{"compound": "Cr₄ZnSiB₄", "space_group": "Cmmm", "method": "r2SCAN", "bulk modulus K [GPa]": 254}
{"compound": "CsPdF5", "space_group": "P-1", "system": "no spin", "method": "r2SCAN+rVV10", "bulk modulus K [GPa]": 25}
{"compound": "La₃Mg₄Cd₄", "space_group": "R3̄m", "method": "r2SCAN", "bulk modulus K [GPa]": 44}
{"compound": "CrV₄N₅", "space_group": "Amm2", "method": "PBE", "bulk modulus K [GPa]": 338}
{"compound": "Li₆MgPb₂", "space_group": "P3m1", "method": "r2SCAN", "bulk modulus K [GPa]": 28}
{"compound": "TlSc₂O₃Cl₃", "space_group": "P3̄m1", "method": "r2SCAN+rVV10", "bulk modulus K [GPa]": 46}
{"compound": "PbU₂O₄Cl₄", "space_group": "C2/m", "method": "r2SCAN+rVV10", "bulk modulus K [GPa]": 48}
{"compound": "CoPdAs", "space_group": "P6̄2m", "method": "r2SCAN", "bulk modulus K [GPa]": 187}
{"compound": "Lu2Pd2Pb", "space_group": "P4/mbm", "method": "r2SCAN", "bulk modulus K [GPa]": 97}
{"compound": "AcCuSn", "space_group": "I4₁md", "method": "r2SCAN", "bulk modulus K [GPa]": 66}
{"compound": "YAu3", "space_group": "Pmmn", "method": "r2SCAN", "bulk modulus K [GPa]": 112}
{"compound": "Ag₃Au₂In₅Se₁₀", "space_group": "Cm", "method": "r2SCAN+rVV10", "bulk modulus K [GPa]": 34}
{"compound": "Sc₃Hf₃NiGa₂", "space_group": "P6̄2m", "method": "PBE", "bulk modulus K [GPa]": 88}
{"compound": "ScNi₄Be", "space_group": "P6/mmm", "method": "r2SCAN", "bulk modulus K [GPa]": 170}
{"compound": "TlHgF₂", "space_group": "C2/m", "method": "r2SCAN+rVV10", "bulk modulus K [GPa]": 39}
{"compound": "B2 NdMg", "method": "PBE", "bulk modulus K [GPa]": 38}
{"compound": "Hf₂Ni₂Sn", "space_group": "P4₂/mnm", "method": "r2SCAN", "bulk modulus K [GPa]": 155}
{"compound": "V3CAs", "space_group": "Cmcm", "method": "r2SCAN", "bulk modulus K [GPa]": 201}
{"compound": "NdNbN₂", "space_group": "Fd3̄m", "method": "PBE", "bulk modulus K [GPa]": 214}
{"compound": "KFeP", "space_group": "P4/nmm", "system": "spin-restricted", "method": "r2SCAN", "bulk modulus K [GPa]": 20}
{"compound": "lithium manganese(III) oxide", "space_group": "Pmmn", "method": "r2SCAN", "bulk modulus K [GPa]": 117}
{"compound": "Co2O3", "space_group": "C2/m", "method": "r2SCAN+U", "bulk modulus K [GPa]": 145}
{"compound": "LiBe₂(BO₃)F₂", "space_group": "P1", "method": "r2SCAN+rVV10", "bulk modulus K [GPa]": 46}
{"compound": "La₃O₂S₂", "space_group": "R3̄m", "method": "PBE", "bulk modulus K [GPa]": 89}